Simulation summary

Crystal	Symmetry	Case	Functional	Result
TiCu2Ir	Pmm2	-	GGA-PBEsol	average DOS within approximately ±0.2 eV of the Fermi level 0.529 states/eV per atom; average Fermi velocity 3.556 10⁵ m/s; Voigt–Reuss–Hill shear modulus 78.27 GPa; Young's modulus (Voigt–Reuss–Hill average) 207.2 GPa; intraband plasma frequency ωp (isotropic average) 3.971 eV; direction-averaged resistivity scaling figure of merit (ρ0λ) 13.28 10⁻¹⁶ Ω m²
MnP-type WP	Pnma	+1% biaxial strain in the (010) plane	HSE06	average DOS within approximately ±0.2 eV of the Fermi level 0.289 states/eV per atom; strain energy 5.020 meV/atom; average in-plane stress (tensile positive) 5.358 GPa
Sr2AgCd	Amm2, no. 38	lattice fixed to that of Sr2AgZn	rVV10	average DOS within approximately ±0.2 eV of the Fermi level 0.655 states/eV per atom; average Fermi velocity 4.310 10⁵ m/s
LiCuH	P4/mmm, no. 123	lattice fixed to that of LiPdH	LDA	average DOS within approximately ±0.2 eV of the Fermi level 0.233 states/eV per atom; average Fermi velocity 8.620 10⁵ m/s